Simulation summary

At the r²SCAN+rVV10 level, a neutral O vacancy (6-fold site) in Mg6SiO8 (Fm-3m) (60-atom cell, from the pure elements) (remark: doubtful: it includes the strain energy of another functional's geometry) shows an E_form of 7.6 eV.
At the r²SCAN level, a neutral Cd vacancy (next to 1 Se and 3 Te) in Cd4HgSeTe4 (Cm) (30-atom cell, from the pure elements) (remark: doubtful) shows an E_form of 2.9 eV.
According to HISS+SOC, Nb5 Rh1 (P2/m) has a computed band gap of 0.0 eV.
At the r²SCAN+SOC level, the (110) Ag2 Cu7 surface (Immm) (4.2 Å thick layer) shows a work function Φ of 4.7 eV.
At the GGA-PBEsol level, La1 O1 Sn1 (P4/nmm) shows a V/N of 23 A^3/atom.
At the HSE level, the (112̄0) C2 Hf2 N1 Ta1 surface (P3m1) (6.4 Å thick layer) (remark: doubtful: it includes the strain energy of another functional's geometry) shows a γ_surf of 3.4 J/m².
At the r²SCAN level, the (100) surface of NbAs2 (C2/m) (16.3 Å film) shows a mean nearest-neighbour (NN) spacing of 2.616 Å, a film thickness measured between the outermost atomic centers of 14.78 Å and a closest atom–atom distance of 2.474 Å.
At the HSE level, a neutral Hf vacancy (site 1 of 2) in Hf3ZrNb2N6 (P-6m2) (48-atom cell, from the pure elements) (remark: doubtful: it includes the strain energy of another functional's geometry) shows an E_form of 2.4 eV.